Simulation summary

SevenNet-l3i5 (machine-learned potential) gives SnPb₂O₆ (C2/m, no. 12) a B0 of 83 GPa. PET-OMAD-S+D3(BJ) (machine-learned potential) predicts that W4Se3STe4 (Cm) has a B0 of 67 GPa. PBEsol predicts that ordered In₀.₂₅Ga₀.₇₅As₀.₅Sb₀.₅ (Amm2, no. 38) has a B0 of 55 GPa. PET-OMat-S (machine-learned potential) predicts that Ga₃Al₂Bi₂Sb₃ (C2, no. 5) has a B0 of 41 GPa. PBEsol gives TiAu₄Zn₃ (P4/mmm, no. 123) a B0 of 145 GPa. PET-MAD-S 1.6 (machine-learned potential) gives YLuF₂Cl₄ (C2, no. 5) a B0 of 68 GPa. PBEsol predicts that Sc₂RuAg₂ (I4/mmm, no. 139) has a B0 of 122 GPa. MACE-MPA-0 (machine-learned potential) gives YScAu₂Ge₂ (P3m1, no. 156) a B0 of 85 GPa. HSE06 gives Ni₂Ga₂Sn (P3̄m1, no. 164) a B0 of 124 GPa. r²SCAN gives NiP₂ (Pnnm, no. 58) a B0 of 153 GPa. PET-OMAD-S (machine-learned potential) gives Ta₃Ga₂ (P4/mbm, no. 127) a B0 of 184 GPa. HSE06 predicts that Ge₄S₅O₃ (P1, no. 1) has a B0 of 21 GPa. PBEsol gives CaNi₂Cd (R3̄m, no. 166) a B0 of 62 GPa. PET-OMAD-S (machine-learned potential) predicts that Zr₂AlN (R3̄m, no. 166) has a B0 of 131 GPa. HSE06 predicts that Sc₂RuPd (P4/mmm, no. 123) has a B0 of 136 GPa. PET-OMat-S (machine-learned potential) predicts that Ir₂Si (Fm3̄m, no. 225) has a B0 of 253 GPa.